First-principles data

TiNbN2 in P63/mmc by r²SCAN (remark: the magnetic order is undecided) → net spin moment 0.04 μB per atom
orthorhombic Ba<sub>3</sub>YN<sub>3</sub> in Cmc2<sub>1</sub>, no. 36 by r²SCAN+rVV10 → net spin moment 0.00 μB per atom
TaRe4C5 in Amm2 by r²SCAN → net spin moment 0.00 μB per atom
Co2Au2Se5 in P2/m by r²SCAN+rVV10 (remark: the magnetic order is undecided) → net spin moment 0.04 μB per atom
Cu2VS2 in P63/mmc by r²SCAN+rVV10 → net spin moment 0.00 μB per atom
monoclinic VWSi<sub>2</sub> in P2/m, no. 10 by r²SCAN (remark: the magnetic order is undecided) → net spin moment 0.00 μB per atom
monoclinic BaVAg<sub>6</sub> in P2<sub>1</sub>/m, no. 11 by r²SCAN → net spin moment 0.00 μB per atom
tetragonal ZrMnAu<sub>2</sub> in P4/nmm, no. 129 by r²SCAN → net spin moment 0.00 μB per atom
orthorhombic Ni<sub>2</sub>AlZr<sub>2</sub>N<sub>5</sub> in Amm2, no. 38 by r²SCAN (remark: the magnetic order is undecided) → net spin moment 0.03 μB per atom
monoclinic Ca<sub>2</sub>SnS<sub>4</sub> in C2/m, no. 12 by r²SCAN+rVV10 → net spin moment 0.00 μB per atom
Na3NbO4 in I-42m by r²SCAN → net spin moment 0.00 μB per atom
rhombohedral CdSnAs in R-3m, no. 166 by r²SCAN+rVV10 → net spin moment 0.00 μB per atom